1. YCI, two-dimensional (2D) nanosheet: PBE density of electronic states g(E) within roughly 0.4 eV on either side of the Fermi level 0.246 states/eV per atom
2. tetragonal PtNi3Al4 (P4/mmm), neutral V_Al (13-fold site), cell size N_atoms = 32: PBEsol density of electronic states g(E) within roughly 0.4 eV on either side of the Fermi level 0.438 states/eV per atom